When TiNbO4 in I41md is calculated with r2SCAN+U, the field gradient Vzz (Ti) is 3.34 ×10²¹ V/m², the field gradient's asymmetry (Ti) is 0.21, the quadrupole coupling size (Ti) is 19.9 MHz, the highest NQR line (Ti) is 4.25 MHz, the field gradient Vzz (Nb) is -2.92 ×10²¹ V/m² and the field gradient's asymmetry (Nb) is 0.94.

We ran HSE06 on C4H9CaCl2N3O11 in P-1 and found that its theoretical least direct gap is 4.95 eV and its theoretical band gap with spin-orbit coupling is 4.93 eV.